| crystal | symmetry | system | method | formation energy per atom [eV per atom] |
|---|---|---|---|---|
| Ge2Nb2O9 | C2/c | no spin | r²SCAN+rVV10 | -2.41 |
| Co10SnB3 | Fm-3m | - | r2SCAN meta-GGA | -0.04 |
| titanium tin silicide TiSnSi | Fdd2 | - | r2SCAN meta-GGA | -0.23 |
| ordered NiSb0.25As0.75 | Pmmn | - | DFT (PBEsol) | -0.32 |
| chromium vanadium oxide CrV3O6 | P1 | - | r²SCAN+U | -2.48 |
| bismuth tin telluride Bi2SnTe5 | R-3m | - | r²SCAN+rVV10 | -0.21 |
| Pd4S5 | C2/m | - | r²SCAN+rVV10 | -0.36 |
| zinc titanium telluride Zn2TiTe4 | Pnnm | - | r²SCAN+rVV10 | -0.61 |
| Cr2GeTe3 | P21/m | - | r²SCAN+rVV10 | -0.36 |
| Pt3GeSe5 | Pnma | - | r²SCAN+rVV10 | -0.44 |
| calcium bismuth zirconium sulfide CaBi2ZrS6 | P21/m | - | r2SCAN meta-GGA | -1.16 |
| strontium gadolinium oxide Sr2Gd2O5 | R-3m | - | r2SCAN meta-GGA | -3.37 |
| YAlAs2 | I4/mcm | - | r²SCAN+rVV10 | -0.98 |
| chromium tin sulfide CrSnS3 | R3c | - | r2SCAN meta-GGA | -0.65 |
| SrZrSi | P2/m | - | r2SCAN meta-GGA | -0.59 |
| Nb16CrAl7C8 | P-6m2 | - | DFT (PBEsol) | -0.51 |